Simulation summary

[DFT-PBE] Ta₃Ni₄Si₄ (Immm, #71): ΔEf = -0.6 eV/atom
[DFT-PBE] TlFe₃Te₃ (P6₃/m, #176): largest atomic magnetic moment = 2.16 μ_B, saturation magnetization = 0.43 T, magnitude of the spin polarization at the Fermi level = 77 %, energy advantage of parallel spin alignment over the best alternative arrangement = 20 meV per magnetic atom